- hexagonal strontium zinc oxysulfide [P6$_{3}$mc, hexagonal]: HSE06+BSE refractive index n at 589 nm with electron-hole interaction 2.344
- In4As2NP [Cm], +3% uniaxial strain along [001]: MACE-MPA-0 (machine-learned potential) elastic strain energy 4.787 meV/atom, uniaxial stress (tension positive) 2.097 GPa
- Mg2Zn3O5 [R3m]: DFT (PBEsol) B$_{0}$ 134 GPa
- hexagonal Zn$_{7}$Sb (zinc antimonide) [P-6m2, hexagonal]: OFR2 (remark: doubtful) N(E) within ~0.2 eV of E$_{F}$ 0.388 states/eV per atom
- MgGeP2 [I-42d], at 1.5 GPa: r2SCAN meta-GGA atomic volume 21.6 Å^3/atom
- HfTaNbC2 [Imm2]: MS-PBEl N(E) within ~0.2 eV of E$_{F}$ 0.290 states/eV per atom
- GeSe2 [P63mc], -1.5% biaxial strain in the (0001) plane: r2SCAN+rVV10 N(E) within ~0.2 eV of E$_{F}$ 0.190 states/eV per atom, elastic strain energy 5.590 meV/atom, mean in-plane stress (negative in compression) -2.642 GPa
- cubic intermetallic MgHfIrZn [F-43m, cubic]: rVV10 atomic volume 17.1 Å^3/atom